First-principles data

1. gaseous CaH⁺, singlet, cation of: calcium monohydride: ωB97X-D3(BJ) Ca-H distance 1.884 Å